DFT results

alpha-tantalum / DFT-r2SCAN / mean Bader charge (Ta) 0.00 e
Cs2GeCl5F [I4mm] / r2SCAN+rVV10 / mean Bader charge (Cs) 0.88 e / mean Bader charge (Ge) 2.10 e / mean Bader charge (Cl) -0.62 e / mean Bader charge (F) -0.75 e
NbCuIn [I4mm] / DFT-r2SCAN / mean Bader charge (Nb) 0.66 e / mean Bader charge (Cu) -0.53 e / mean Bader charge (In) -0.13 e
Sr2GaAsSe5 [Cmc21] / r2SCAN+rVV10 / mean Bader charge (Sr) 1.52 e / mean Bader charge (Ga) 1.05 e / mean Bader charge (As) 0.67 e / mean Bader charge (Se) -0.95 e
Ca3Ir [Pnma] / DFT-r2SCAN / mean Bader charge (Ca) 1.13 e / mean Bader charge (Ir) -3.39 e
double perovskite Ba2ScNbO6 [Fm-3m] / DFT-r2SCAN / mean Bader charge (Ba) 1.58 e / mean Bader charge (Sc) 2.10 e / mean Bader charge (Nb) 2.84 e / mean Bader charge (O) -1.35 e
Y8Sc [I4/mmm] / DFT-r2SCAN / mean Bader charge (Y) 0.06 e / mean Bader charge (Sc) -0.24 e
Y2Co3IrP4 [P-4m2] / DFT-r2SCAN / mean Bader charge (Y) 1.75 e / mean Bader charge (Co) -0.08 e / mean Bader charge (Ir) -0.75 e / mean Bader charge (P) -0.63 e
Nb14MoRh [P4/mmm] / DFT-r2SCAN / mean Bader charge (Nb) 0.16 e / mean Bader charge (Mo) -0.69 e / mean Bader charge (Rh) -1.50 e
K2AgCdBr5 [Cmc21] / r2SCAN+rVV10 / mean Bader charge (K) 0.85 e / mean Bader charge (Ag) 0.48 e / mean Bader charge (Cd) 1.04 e / mean Bader charge (Br) -0.64 e
FeZr6N4 [Cmcm] / DFT-r2SCAN / mean Bader charge (Fe) -2.06 e / mean Bader charge (Zr) 1.64 e / mean Bader charge (N) -1.94 e
BaCaNi [C2/m] / r2SCAN+rVV10 / mean Bader charge (Ba) 0.78 e / mean Bader charge (Ca) 0.56 e / mean Bader charge (Ni) -1.34 e
CoNi2 [C2/m] / DFT-r2SCAN / mean Bader charge (Co) 0.17 e / mean Bader charge (Ni) -0.08 e
BaAu4Sn [C2/m] / DFT-r2SCAN / mean Bader charge (Ba) 1.39 e / mean Bader charge (Au) -0.48 e / mean Bader charge (Sn) 0.53 e
NdCo2Al8 [Pbam] / DFT-r2SCAN / mean Bader charge (Nd) 1.24 e / mean Bader charge (Co) -4.46 e / mean Bader charge (Al) 0.96 e
CaAu5 [F-43m] / DFT-r2SCAN / mean Bader charge (Ca) 1.50 e / mean Bader charge (Au) -0.30 e
Ag3ScCl6 [R-3] / DFT-r2SCAN / mean Bader charge (Ag) 0.65 e / mean Bader charge (Sc) 2.01 e / mean Bader charge (Cl) -0.66 e
Tl2UO2S2 [C2/m] / r2SCAN+rVV10 / mean Bader charge (Tl) 0.70 e / mean Bader charge (U) 2.65 e / mean Bader charge (O) -0.99 e / mean Bader charge (S) -1.03 e
La2Pd5Ge2 [P4/mmm] / DFT-r2SCAN / mean Bader charge (La) 1.58 e / mean Bader charge (Pd) -0.57 e / mean Bader charge (Ge) -0.15 e
KBaAsS4 [P21/m] / r2SCAN+rVV10 / mean Bader charge (K) 0.85 e / mean Bader charge (Ba) 1.51 e / mean Bader charge (As) 1.19 e / mean Bader charge (S) -0.89 e
CdH2Cl2 [C2/m] / r2SCAN+rVV10 / mean Bader charge (Cd) 1.21 e / mean Bader charge (H) 0.00 e / mean Bader charge (Cl) -0.61 e
Sr2IrAuAl4 [Amm2] / DFT-r2SCAN / mean Bader charge (Sr) 1.35 e / mean Bader charge (Ir) -4.28 e / mean Bader charge (Au) -3.20 e / mean Bader charge (Al) 1.19 e
Ba4CrSn3O12 [Im-3m] / r2SCAN+U / mean Bader charge (Ba) 1.58 e / mean Bader charge (Cr) 2.09 e / mean Bader charge (Sn) 2.58 e / mean Bader charge (O) -1.35 e
NH4MgBr3 [P63] / r2SCAN+rVV10 / mean Bader charge (N) -1.15 e / mean Bader charge (H) 0.49 e / mean Bader charge (Mg) 1.71 e / mean Bader charge (Br) -0.84 e
Ba2Sn3Sb6 [Pnma] / r2SCAN+rVV10 / mean Bader charge (Ba) 1.28 e / mean Bader charge (Sn) 0.25 e / mean Bader charge (Sb) -0.55 e
Ti8C3O3N [R-3m] / DFT-r2SCAN / mean Bader charge (Ti) 1.57 e / mean Bader charge (C) -2.10 e / mean Bader charge (O) -1.48 e / mean Bader charge (N) -1.81 e
Ag2Au2Ga [Cmcm] / DFT-r2SCAN / mean Bader charge (Ag) 0.16 e / mean Bader charge (Au) -0.48 e / mean Bader charge (Ga) 0.63 e
BaAuZn2 [R3m] / DFT-r2SCAN / mean Bader charge (Ba) 1.24 e / mean Bader charge (Au) -1.17 e / mean Bader charge (Zn) -0.03 e
Li2BaGeTe4 [I-42m] / r2SCAN+rVV10 / mean Bader charge (Li) 0.89 e / mean Bader charge (Ba) 1.43 e / mean Bader charge (Ge) 0.49 e / mean Bader charge (Te) -0.92 e
VWMoRu [F-43m] / DFT-r2SCAN / mean Bader charge (V) 1.03 e / mean Bader charge (W) 0.20 e / mean Bader charge (Mo) -0.15 e / mean Bader charge (Ru) -1.08 e
Hf5Fe4Ag [P4/mmm] / DFT-r2SCAN / mean Bader charge (Hf) 1.26 e / mean Bader charge (Fe) -1.32 e / mean Bader charge (Ag) -1.06 e
NpBe13 [Fm-3c] / DFT-r2SCAN / mean Bader charge (Np) 1.24 e / mean Bader charge (Be) -0.10 e